Calculated properties

Formula	Case	Method	Remark	Shortest bond length Ge-Ge [Å]	Longest bond length Ge-Ge [Å]	Bond length Ge-F (to the adsorbate) [Å]
bare Ge(100), with buckled dimers (p(2×2))	surface Ge atom (bonded to 3 Ge, and to F of the adsorbate; 0.6 Å below the adsorbate-free surface's top heavy atom) beside reacted SF4 (split into F2S (on Ge) and 2 × F (on Ge)), coverage 0.78 per nm²	r2SCAN+rVV10	other products may be lower	2.46	2.56	1.76